PbSb2Te4 (R-3m); a symmetry test for polarity (on r2SCAN+rVV10's structure); ideal switching field: 0.0 MV/cm